We ran r²SCAN+D4 on C₆H₁₀O₆ in C2 (at 6 GPa) and found that its orientationally averaged effective hole mass (harmonic average) is 1.881 m₀.

We ran AK13 on MgZn5S4Se2 in P3m1 (at 4 GPa) and found that its orientationally averaged effective hole mass (harmonic average) is 0.589 m₀.

We ran r²SCAN on pyrochlore indium disilicate (+2% biaxial strain in the (001) plane, other dimensions held) (remark: doubtful) and found that its orientationally averaged effective hole mass (harmonic average) is 1.640 m₀.

When InGaZnO4 in R3m (+1% biaxial strain in the (10-10) plane) is calculated with GGA-PBEsol (remark: doubtful), the orientationally averaged effective hole mass (harmonic average) is 1.018 m₀.

We ran r²SCAN on Ca₄Sn₂S₃O₅ in Pm (+1% biaxial strain in the (001) plane) (remark: doubtful) and found that its orientationally averaged effective hole mass (harmonic average) is 0.877 m₀.

We ran HSE on KLa₂NbO₆ in R3 (remark: doubtful) and found that its orientationally averaged effective hole mass (harmonic average) is 2.964 m₀.

When Rb₂Cu₂STe in Amm2 is calculated with PBEsol+D3(BJ) (remark: doubtful), the orientationally averaged effective hole mass (harmonic average) is 0.635 m₀.

We ran MGGAC on ZrMoWO₈ in Cm (at 6 GPa) and found that its orientationally averaged effective hole mass (harmonic average) is 1.854 m₀.

We ran TPSS on CO2 in P42/mnm (remark: doubtful) and found that its orientationally averaged effective hole mass (harmonic average) is 3.153 m₀.

When selenium monosulfide in P1 (at 1.5 GPa) is calculated with r²SCAN+D4 (remark: doubtful), the orientationally averaged effective hole mass (harmonic average) is 0.542 m₀.

When Ga₄AlPN₆ in R3 (on the lattice of Ga4AlBN6) is calculated with HLE17 (remark: doubtful), the orientationally averaged effective hole mass (harmonic average) is 1.757 m₀.

When Rb2PbBr4 in C2/m is calculated with GGA-PBEsol, the orientationally averaged effective hole mass (harmonic average) is 1.493 m₀.